Simulation summary

r²SCAN predicts that monoclinic Bi₅Sb₂O₁₂ (space group C2/m, no. 12) has a ρλ product along the least favorable axis of 241 ×10⁻¹⁶ Ω m².
r²SCAN gives rhombohedral Ga₃Rh₄Mg (space group R3̄m, no. 166) a ρλ product along the least favorable axis of 21.3 ×10⁻¹⁶ Ω m².
r²SCAN predicts that tetragonal Al₂InAg₂ (space group P4/mbm, no. 127) has a ρλ product along the least favorable axis of 13.3 ×10⁻¹⁶ Ω m².
r²SCAN gives tetragonal Co₂HfMg (space group P4/mmm, no. 123) a ρλ product along the least favorable axis of 40.6 ×10⁻¹⁶ Ω m².
r²SCAN gives monoclinic Au₅Ag₂ (space group C2/c, no. 15) a ρλ product along the least favorable axis of 12.0 ×10⁻¹⁶ Ω m².
r²SCAN gives TaW2MnB4 (space group Pmm2) a ρλ product along the least favorable axis of 15.5 ×10⁻¹⁶ Ω m² and a transport spin polarisation of -5 %.
r²SCAN gives tetragonal AgCoZr₂ (space group P4/mmm, no. 123) a ρλ product along the least favorable axis of 41.4 ×10⁻¹⁶ Ω m².
r²SCAN gives rhombohedral Hf₃O (space group R3̄c, no. 167) a ρλ product along the least favorable axis of 56.9 ×10⁻¹⁶ Ω m².
r²SCAN gives orthorhombic RhLaAs₂ (space group Cmcm, no. 63) a ρλ product along the least favorable axis of 48.0 ×10⁻¹⁶ Ω m².
r²SCAN gives orthorhombic Zn₂IrBa (space group Cmcm, no. 63) a ρλ product along the least favorable axis of 28.4 ×10⁻¹⁶ Ω m².
r²SCAN gives trigonal Zn₈RuMg₃ (space group P3m1, no. 156) a ρλ product along the least favorable axis of 49.8 ×10⁻¹⁶ Ω m².
r²SCAN gives tetragonal Ga₄Pd₃MgLa₂ (space group P4̄m2, no. 115) a ρλ product along the least favorable axis of 33.5 ×10⁻¹⁶ Ω m².
r²SCAN predicts that tetragonal PtVTa₂ (space group P4₂/mmc, no. 131) has a ρλ product along the least favorable axis of 23.7 ×10⁻¹⁶ Ω m².
r²SCAN predicts that tetragonal Bi₂RhSc (space group P4/nmm, no. 129) has a ρλ product along the least favorable axis of 27.7 ×10⁻¹⁶ Ω m².
r²SCAN gives Ni2RhS4 (space group P-1) a ρλ product along the least favorable axis of 91.7 ×10⁻¹⁶ Ω m².
r²SCAN gives tetragonal Zn₂AgPt₂ (space group P4/mbm, no. 127) a ρλ product along the least favorable axis of 15.0 ×10⁻¹⁶ Ω m².
r²SCAN predicts that tetragonal ordered AuIn₁.₅Ga₀.₅ (space group P4̄m2, no. 115) has a ρλ product along the least favorable axis of 12.6 ×10⁻¹⁶ Ω m².
r²SCAN predicts that Ta2MoIr (space group P4/mmm) has a ρλ product along the least favorable axis of 12.4 ×10⁻¹⁶ Ω m².
r²SCAN predicts that orthorhombic InHfFe₂ (space group Pmma, no. 51) has a ρλ product along the least favorable axis of 86.8 ×10⁻¹⁶ Ω m².
r²SCAN predicts that orthorhombic CuCo₃Ti₄ (space group Pmmm, no. 47) has a ρλ product along the least favorable axis of 15.3 ×10⁻¹⁶ Ω m² and a transport spin polarisation of 66 %.
r²SCAN predicts that orthorhombic GaPtY (space group Pnma, no. 62) has a ρλ product along the least favorable axis of 22.4 ×10⁻¹⁶ Ω m².
r²SCAN predicts that Sc2Ni3Zn (space group P63/mmc) has a ρλ product along the least favorable axis of 17.0 ×10⁻¹⁶ Ω m².
r²SCAN gives orthorhombic Rh₂FeCr (space group Pmmm, no. 47) a ρλ product along the least favorable axis of 14.5 ×10⁻¹⁶ Ω m².
r²SCAN predicts that orthorhombic Ir₆RuW₅ (space group Immm, no. 71) has a ρλ product along the least favorable axis of 14.3 ×10⁻¹⁶ Ω m².
r2SCAN+rVV10 predicts that monoclinic In₂Sr₂BaSb₄ (space group C2/m, no. 12) has a ρλ product along the least favorable axis of 513 ×10⁻¹⁶ Ω m².
r²SCAN predicts that Mg2In8Ga (space group P4/mmm) has a ρλ product along the least favorable axis of 12.7 ×10⁻¹⁶ Ω m².
r²SCAN gives tetragonal Rh₃Ta₂Mg (space group P4/mmm, no. 123) a ρλ product along the least favorable axis of 16.2 ×10⁻¹⁶ Ω m².
r²SCAN predicts that Y2W2Si2C (space group C2/m) has a ρλ product along the least favorable axis of 40.0 ×10⁻¹⁶ Ω m².
r²SCAN gives orthorhombic PtNiVTa (space group Pmmm, no. 47) a ρλ product along the least favorable axis of 9.00 ×10⁻¹⁶ Ω m².
r²SCAN predicts that rhombohedral AuIrLa₂ (space group R3̄m, no. 166) has a ρλ product along the least favorable axis of 29.6 ×10⁻¹⁶ Ω m².
r²SCAN predicts that Y6RhIn2 (space group P-62m) has a ρλ product along the least favorable axis of 48.7 ×10⁻¹⁶ Ω m² and a transport spin polarisation of 11 %.
r²SCAN gives ScNi2B4 (space group Immm) a ρλ product along the least favorable axis of 13.7 ×10⁻¹⁶ Ω m² and a transport spin polarisation of 9 %.